Calculated properties

corundum (aluminium oxide), H interstitial next to a Cl-on-O substitution, most stable configuration of each charge state
functional: DD-r2SCAN
remark: not checked against measurements
Ω$_{rel}$ at q = 0: 16.1 Å^3
biaxial strain coefficient of the formation energy, (001) plane, tensile strain positive, charge state q = 0: -540 meV/%
strain derivative of the defect formation energy for uniaxial stress along [100] (tensile strain positive), charge state 0, minimum over defect orientations: -209 meV/%
highest slope of formation energy vs. tensile strain among defect orientations, uniaxial stress along [100], charge 0: -170 meV/%

elemental silicon, C interstitial next to a substitutional In dopant, most stable configuration of each charge state
functional: DFT-r2SCAN
Ω$_{rel}$ at q = 0: 19.2 Å^3
minimum dE_f/dε over defect orientations for biaxial tensile strain in the (001) plane, charge state 0: -223 meV/%
biaxial strain coefficient of the defect formation energy ((001) plane, tensile positive), highest value over all orientations, charge state 0: 5 meV/%
strain derivative of the defect formation energy for uniaxial stress along [110] (tensile strain positive), charge state 0, minimum over defect orientations: -145 meV/%
highest slope of formation energy vs. tensile strain among defect orientations, uniaxial stress along [110], charge 0: 65 meV/%